- AuRbSe (Cmcm): GW (G0W0 from PBEsol) computed band gap 2.84 eV
- Ge2BiSb3Te8 (Pm), +2% biaxial strain in the (001) plane: PBE0@PBE (remark: doubtful: the step to a band edge, which was taken from another method's bands, may not hold here) computed band gap 0.90 eV
- AgAl (C2/m), -0.5% biaxial strain in the (100) plane: PBE+D4 computed band gap 0.00 eV
- PbBi<sub>2</sub>Ca (P4/mmm), +0.5% uniaxial strain along [100]: WC computed band gap 0.00 eV
- GaIn<sub>3</sub>Se<sub>3</sub>S (P3m1), +2.4% uniaxial strain along [11-20], other dimensions held: PBE+D3(BJ) computed band gap 0.23 eV
- zinc silicon nitride (P-6m2), at 8 GPa: DFT-PBE computed band gap 0.00 eV
- SrCaHfTiO6 (F-43m): DFT-PBE computed band gap 2.53 eV
- GaAl<sub>3</sub>As<sub>4</sub> (P-43m), +4.5% biaxial strain in the (111) plane: PBEsol+D3(BJ) computed band gap 0.41 eV [observed: unstrained Ga0.25Al0.75As (alloy, F-43m): band gap = 2.0 eV (300 K, indirect, Schottky barrier photoresponse)]
- TiPdSi2 (P21/m), -1.2% biaxial strain in the (100) plane: DFT-PBEsol computed band gap 0.00 eV
- WMo4S10 (Cm), +3% biaxial strain in the (100) plane, other dimensions held: PBE+D3(BJ) computed band gap 0.61 eV [observed: Mo0.8W0.2S2 (alloy): optical gap = 1.82 eV (band-gap emission energy, mechanically exfoliated monolayer, photoluminescence)]
- Sn2SSe3 (Pm), +0.8% uniaxial strain along [001]: DFT-HSE06 (remark: doubtful: the k-points may have missed a band edge, or a crossing of bands) computed band gap 1.22 eV
- MgCaF<sub>4</sub> (P4/mmm): rSCAN computed band gap 6.89 eV